Calculated properties

[r2SCAN+rVV10 on rescaled rev-vdW-DF2 geometries] substitutional Pd on one Si site 2.7 Å below the Si-terminated IrSi(011) surface, axes b < a < c (remark: the same calculation in rev-vdW-DF2 missed its lab check on pure metals): ΔE_sub (Pd from Pd(s), Si to Si(s)) = 3.36 eV
[RPBE on rescaled rev-vdW-DF2 geometries] Ir substituting for one Ru atom at a depth of 0.7 Å in Ru(10-10) (remark: the same calculation in rev-vdW-DF2 missed its lab check on pure metals): ΔE_sub (Ir from Ir(s), Ru to Ru(s)) = -0.32 eV, ΔE_seg (this site minus the equivalent site at 4.6 Å depth) = -0.08 eV
[rev-vdW-DF2] Mg_Ti in TiSi(210) (Si/Ti-terminated, site depth 3.1 Å), axes b < c < a (remark: this method missed its lab check on pure metals): ΔE_sub (Mg from Mg(s), Ti to Ti(s)) = 2.12 eV, ΔE_seg (this site minus the equivalent site at 5.1 Å depth) = -0.18 eV
[BEEF-vdW on rescaled rev-vdW-DF2 geometries] Hf in place of one Si atom 2.8 Å below the Si/Ti-terminated C54-TiSi2(131) surface, axes a < b < c (remark: the same calculation in rev-vdW-DF2 missed its lab check on pure metals): ΔE_sub (Hf from Hf(s), Si to Si(s)) = 1.10 eV, ΔE_seg (this site minus the equivalent site at 4.6 Å depth) = -0.18 eV